Computed values

Sc<sub>2</sub>LiPo<sub>2</sub>Te<sub>2</sub>(0001) slab (R-3m, no. 166)
functional: r2SCAN+rVV10
specific surface energy: 0.2 J/m²

LiPd (P-6m2), (0001) surface
functional: PBE
specific surface energy: 1.1 J/m²

Y5In3 (P63/mcm), (10-10) surface
functional: PBE
specific surface energy: 1.0 J/m²

Li5Pd8Bi3 (Pm-3m), (110) surface
functional: r2SCAN+rVV10
specific surface energy: 1.0 J/m²

Pb<sub>2</sub>TlCl<sub>7</sub>(310) slab (C2/m, no. 12)
functional: r2SCAN+rVV10
specific surface energy: 0.3 J/m²

ThSi2-type ytterbium disilicide(107) slab
functional: r2SCAN+rVV10
specific surface energy: 1.1 J/m²

Au<sub>2</sub>SrGe<sub>2</sub>(101) slab (I4/mmm, no. 139)
functional: PBE
specific surface energy: 0.7 J/m²

A15 PtTi<sub>3</sub>(211) slab
functional: r2SCAN+rVV10
specific surface energy: 2.4 J/m²